Computed values

Compound; System; Method; Remark; Result
saturated GaN(10-10) with one Ga–NH2 bond per topmost Ga and one N–H bond per topmost N; "band of the wag of NH2 bonded to Ga (mixed with the Ga-N stretch of NH2 bonded to Ga; the lower in wavenumber of 2 such; one mode per cell) at the reacting site after the step N-H* + HfCl4 → N-HfCl3* + HCl, 1.0 nm² cell"; rev-vdW-DF2; "the product may have lower forms; less sure, as it couples to atoms that were held"; harmonic vibrational wavenumber ν̃ 566 1/cm
NH3* dissociation to NH2* and H* on Ir(211) with 1.6 preadsorbed methylcyclopentadienyl groups per nm²; 1.82 nm² cell; RPBE//rev-vdW-DF2; not checked against measurements; surface reaction energy ΔE, each adsorbate in its own cell -0.65 eV
a shorted capacitor of polar (Pca21) ZrO2 (001) between LaO-ended LaNiO3(001) electrodes; 8 cation planes thick, cubic perovskite LaNiO3 strained to fit the film, abrupt single-domain model, polarization counted from cubic fluorite; LDA on r2SCAN+rVV10 geometries; "not checked against measurements; the electrode is strained by up to 5.7%; an electrode reconstructed"; E_⊥ in the film (normal to the film plane, negative if opposing P) -2.0 MV/cm
a shorted capacitor of polar (Pca21) HfO2 (111) between Ru(0001) electrodes; 6 cation planes thick, hcp Ru strained to fit the film, abrupt single-domain model, polarization counted from cubic fluorite, with 1 O added for each outermost cation at its top interface, at the top electrode; r2SCAN+rVV10; "this method missed its lab check; includes any change in the interface's bonding"; "ΔΦ_B for electrons (P away from electrode − P toward electrode) -0.03 eV; effective screening length of the electrodes -0.004 angstrom"
bixbyite scandium(III) oxide; Ga–vacancy defect pair (Ga_Sc–v_Sc), in the lowest form on its migration path; HSE06; "a rival form or path lies close; not checked against measurements"; "relaxation volume in charge state -3 with the Fermi level at the valence band maximum 6.2 Å^3; relaxation volume for q = -3, E_F at the CBM 2.3 Å^3"
SiO2 (amorphous, 4.1 surface OH per nm²); "Sn atom (in C6H18N3Sn; bonded to 3 N, and to O of the surface) of the adsorbed product of the step O-H* + Sn(NMe2)4 → O-Sn(NMe2)3* + HNMe2, coverage 0.69 per nm²"; r2SCAN on r2SCAN+rVV10 geometries; "one small patch, and a learned potential made the glass; the surface is metastable, as it has a lower form; the product may have lower forms"; "ground-state q_Bader(Sn) 2.16 e; QTAIM charge of Sn in the presence of the core hole, including the hole's charge 2.37 e; core-hole-induced increase in the adsorbate's Bader electron count (overestimates CT) 0.16"
amorphous multicomponent oxide with In, Ga and Zn cations in a mole ratio of 3:1:1; "O atom (bonded to 2 In and 2 Zn; 3.03 Å from the defect) at an O vacancy holding one H (charge +1; as H on metal; the missing O was bonded to 2 In and 2 Zn; nearest metals Zn at 1.5 Å, In at 2.2 Å, In at 2.3 Å, Zn at 2.3 Å and Zn at 3.4 Å)"; r²SCAN; "not checked against measurements; a learned potential made the glass; without the cell's charged background, about 0.2 eV higher per unit of positive charge; with the core hole its sign may differ"; "ΔE_B(O 1s, initial state) with respect to the pristine-film O average -0.13 eV; initial-state O 1s core-level shift (CLS) from the same atom's binding energy in the pristine structure -0.37 eV"
aqueous conversion of [Ti(C6H5O3)(OH)(H2O)3]²⁺ (distorted octahedral, singlet, ligand bound by 1 carbonyl O and 1 phenolic O) to [TiO(C6H6O3)(H2O)4]²⁺ (octahedral, singlet, ligand bound by 1 phenolic O, protonated at carbonyl O); "balanced by liquid water; ligand, in any protonation state: maltolate"; ωB97M-V/SMD//B3LYP-D4 with no outer waters; not checked against measurements; ΔG° at 25 °C 9.4 kJ/mol